First-principles data

crystal  space group  case  observed  method  result
Ag$_3$ScGeO$_5$  #12  -  -  r2SCAN  enthalpy of formation -1.6 eV atom⁻¹
Ti7V6N12  R-3  -  -  r2SCAN  theoretical density 5.68 g/cm^3; formation energy with respect to competing phases 23 meV/atom; atomization energy per atom 6.36 eV atom⁻¹; total density of states (TDOS) at E$_F$ 0.28 per eV per atom
Li$_3$MgFe$_4$As$_4$  #25  (001) facet  -  r2SCAN  surface energy per unit area 0.5 J m-2
Ni$_3$AlSn  #10  -  -  PET-MAD, harmonic, on a structure that the potential relaxed and DFT didn't  MLIP-predicted lowest ω$_{opt}$(Γ) (< 0 if imaginary) 13 1/cm; ω$_{max}$(Γ) (MLIP, no LO-TO splitting) 395 1/cm; phonon ω$_{min}$ over cell-doubling q (ML potential, < 0 if imaginary) 6 1/cm; imaginary soft-mode frequency from an ML potential (most negative value, 0 if none) 0 1/cm; highest phonon frequency from a machine-learned interatomic potential 406 1/cm; mean phonon frequency ⟨ω⟩ (MLIP) 201 1/cm
Mg$_4$SnB$_2$  #8  -  -  r2SCAN  enthalpy of formation -0.1 eV atom⁻¹
dinickel phosphide  #189  -  -  r2SCAN  bulk elastic modulus 209 GPa
Au$_2$RuTe$_3$  #6  -  -  r²SCAN+rVV10  theoretical density 10.49 g/cm^3; formation energy with respect to competing phases 52 meV/atom; atomization energy per atom 3.82 eV atom⁻¹; total density of states (TDOS) at E$_F$ 0.18 per eV per atom
Ni$_2$Pd$_2$Pt  #166  -  -  r2SCAN  shear modulus 83 GPa; E-modulus 218 GPa
Ni$_5$Rh$_6$Be$_5$  #123  -  -  r2SCAN  theoretical density 9.18 g/cm^3; formation energy with respect to competing phases 43 meV/atom; atomization energy per atom 5.03 eV atom⁻¹; total density of states (TDOS) at E$_F$ 0.77 per eV per atom
HfSi$_3$  #51  -  -  r2SCAN  theoretical density 5.90 g/cm^3; formation energy with respect to competing phases 147 meV/atom; atomization energy per atom 5.37 eV atom⁻¹; total density of states (TDOS) at E$_F$ 0.34 per eV per atom
FeSi-type PtAl  -  -  formation enthalpy = -47.95 kcal/mol, or -1.04 eV/atom (298 K)  r2SCAN  enthalpy of formation -1.1 eV atom⁻¹
FeGaN$_2$  #156  -  -  r2SCAN  theoretical density 5.60 g/cm^3; formation energy with respect to competing phases 65 meV/atom; atomization energy per atom 4.61 eV atom⁻¹
Ba$_2$Mn$_2$Fe$_7$AlO$_{16}$  #3  -  -  r²SCAN+U  shear modulus 47 GPa; E-modulus 124 GPa
Ni$_2$HfZrS$_6$  #166  -  -  r²SCAN+rVV10  V/N 20 Å³/atom
sulphur  #148  (11$\bar{2}$0) facet  -  r²SCAN+rVV10  surface energy per unit area 0.2 J m-2
Ni$_2$Fe$_6$O$_9$(TeO$_3$)$_2$  #155  -  -  r²SCAN+U+rVV10  V/N 12 Å³/atom
B2 FeCo  -  -  -  r2SCAN  magnetic polarization (J = μ_0M) from r2SCAN 2.46 T
Ga2GeO5  P2/m  -  Ga2GeO5 (Pnnm): density = 4.98 g/cm³  r2SCAN  theoretical density 5.78 g/cm^3; formation energy with respect to competing phases 9 meV/atom; atomization energy per atom 4.95 eV atom⁻¹
CaFeScO$_4$  #62  -  -  r²SCAN+U  maximum local magnetic moment 3.98 μB; μ$_{0M}$ 0.00 T; energy of the lowest non-ferromagnetic order relative to the ferromagnetic state -7 meV per magnetic atom
Si$_2$CO$_6$  #141  -  -  r²SCAN+rVV10  V/N 13 Å³/atom
FeVF5  P42/mnm  -  -  r²SCAN+U  largest altermagnetic band splitting 0.05 eV; mean altermagnetic spin-splitting energy ⟨ΔE⟩ 0.012 eV; energy by which the lowest altermagnetic ordering is favored over its best non-AM competitor 0.5 meV per magnetic atom
LiVSiO$_4$  #63  -  -  r2SCAN  enthalpy of formation -2.8 eV atom⁻¹
Rh2O3(II)-type aluminum oxide  -  -  Al2O3 (hexagonal-rhombohedral, R-3c): density = 3.99 g/cm³ (ceramic); Al2O3 (phase not stated): cohesive energy = 6.33 eV per atom (atomization enthalpy at 298 K, from measured heats, thermochemical cycle)  r2SCAN  theoretical density 4.07 g/cm^3; formation energy with respect to competing phases 101 meV/atom; atomization energy per atom 6.35 eV atom⁻¹
Cr$_3$Ni$_3$Pd  #63  ISPIN = 1  -  r2SCAN  V/N 11 Å³/atom